Calculated properties

Formula & Space group & System & Functional & Remark & Result \\
\hline
an O vacancy near the interface of HfO2 on Ge(001) & - & 0.4 Å into the amorphous HfO2 from interface 1, the upper (001) face of Ge against HfO2 & HISS & one site in one model; one charge is only metastable; includes a wider rearrangement of the stack; the same calculation in HSE06 missed its lab check & thermodynamic transition level ε(0/-1) relative to the Ge valence band maximum 1.48 eV \\
NbC & #225 & Rh substituting for C (Rh$_{\mathrm{C}}$), Δμ$_i$ ≤ 0 and vacancy E$_f$ ≥ 0 as the only bounds on the rich limits, no limits from other compounds & r2SCAN meta-GGA & not checked against measurements & Rh impurity formation energy in the Nb-rich limit, referenced to bulk Rh 3.27 eV; Rh impurity formation energy in the C-rich limit, referenced to bulk Rh 3.33 eV \\